alpha-alumina (R3̄c), silicon–carbon defect pair (Si_Al–C_O), charge +1, spin 1, about C1 symmetry, nucleus: O with 4 Al at 1.86 to 1.99 Å, 2.68 Å from the atom with the most spin by HSE06 => a_iso(¹⁷O) -12.2 MHz, axial component of the ¹⁷O hyperfine tensor, (A∥ − A_iso)/2 -3.49 MHz, oxygen-17 quadrupole coupling constant (QCC) 2.18 MHz, EFG asymmetry parameter η 0.51, spin-up minus spin-down electron count in the atom's Voronoi cell 0.042 electrons, s-orbital spin population in the atom's PAW sphere 0.003 electrons
HfO2 (Pca21), C on O's site next to C on O's site, charge -1, spin 1/2, on the O site with 4 Hf at a mean 2.18 Å and the O site with 4 Hf at a mean 2.18 Å, about C1 symmetry, nucleus: O with 4 Hf at 2.12 to 2.22 Å, 2.83 Å from the atom with the most spin by HSE06 (remark: the electron may be partly the host's own) => a_iso(¹⁷O) -6.41 MHz, axial component of the ¹⁷O hyperfine tensor, (A∥ − A_iso)/2 -1.61 MHz, oxygen-17 quadrupole coupling constant (QCC) -1.41 MHz, EFG asymmetry parameter η 0.66, spin-up minus spin-down electron count in the atom's Voronoi cell 0.011 electrons, s-orbital spin population in the atom's PAW sphere 0.001 electrons